Simulation summary

Task: estimate the HSE06 on r2SCAN+rVV10 geometries result for a free-standing (101) slab of polar orthorhombic (Pca21) Hf$_{0.5}$Zr$_{0.5}$O$_{2}$ with 8 cation layers (peroxide-forming O adatoms at a coverage of 1 per 37 Å² on each side, polar axis along [001], Hf and Zr on alternating planes) (remark: not checked against measurements; it may have no barrier to the lower form; only metastable).
Answer: vacuum level on the side the polarization points toward minus that on the opposite side -2.36 eV

Task: estimate the r2SCAN+rVV10 result for a free-standing (011) film of 8 cation layers cut from polar orthorhombic (Pca21) ZrO2 (polar axis c, 1×2 cell, with 1 × (F⁻ added on the positive face and O replaced by F on the negative face) per 76 Å² cell) (remark: not checked against measurements; it may have no barrier to the lower form; only metastable).
Answer: vacuum level on the side the polarization points toward minus that on the opposite side -0.10 eV